Computed values

Crystal & Symmetry & System & Method & Residual (zero-temperature) resistivity [micro-ohm cm] & Ratio of residual resistivity ρ$_0$ to defect content [μΩ cm per % of sites] \\
\hline
AlRu & Pm$\bar{3}$m & silicon atoms randomly occupying aluminum lattice sites, c = 11.8/100 per lattice site, or 24% relative to Al sites only, static ions, directional average & PBEsol + Kubo-Greenwood & 4.2 & 0.36 \\
Ta & Im-3m & randomly placed Ni atoms on Ta sites, 3.0 per 100 lattice sites, atoms at rest, averaged over directions & LDA + Kubo-Greenwood on PBEsol geometries & 11.5 & 3.8 \\